Computed values

compound, system, functional, remark, result
the reaction TaNF3* + H* → TaNF2* + HF* on N-terminated ε-TaN(10-11), -, harmonic transition-state theory on optB88-vdW//rev-vdW-DF2, "the same calculation in rev-vdW-DF2 missed its lab check on barriers; freeing the products takes more than this barrier; probably too high; only an estimate, as no saddle converged; a reactant or product has no intact minimum", "log10(kf/s⁻¹) at 200 °C, per site at unit coverages -12.9; log10(kf/s⁻¹) at 300 °C, per site at unit coverages -8.1; log10(kf/s⁻¹) at 400 °C, per site at unit coverages -4.8"
wurtzite Al0.75Sc0.25N with Y on 8.33% of the cation sites, "(0001) film at -2% biaxial strain, one quasi-random Al32Sc12Y4N48 cell", r²SCAN, the same calculation in HSE06 missed its lab check, computed band-gap energy (counting any defect levels) 3.75 eV
hydrogenated amorphous silicon-carbon alloy (a-SiC:H) with 42 at.% H (model composition Si₄₀C₄₄H₆₀), one NO molecule, rev-vdW-DF2 on r2SCAN+rVV10 geometries, "not checked against measurements; the glass is a bond-switching model; the search can miss sites where the gas takes an electron or reacts; for the intact gas, which may also react with the glass; in some cells the gas is partly an ion, which semilocal DFT favours, or the barrier is only a lower bound for its path, or a lower path may be missing, or what the saddle joins is unconfirmed, or the top is approximate, as no saddle converged", "median permeation activation energy EP (5 cells, maximum along the most favorable pathway through the glass, measured from the free gas) 1.24 eV; median Ea for diffusion (highest transition state on the easiest route through the glass vs. the most stable site, n = 5 cells) 1.47 eV"
gas-phase reaction Te(OH)2 → Te(OH) + OH, -, a collision-limit estimate on r2SCAN-D4//PBE0-D3(BJ), not checked against measurements, common logarithm of an upper bound on the high-pressure-limit rate constant in s⁻¹ at 200 °C -12.9; common logarithm of an upper bound on the high-pressure-limit rate constant in s⁻¹ at 300 °C -7.6; common logarithm of an upper bound on the high-pressure-limit rate constant in s⁻¹ at 400 °C -3.8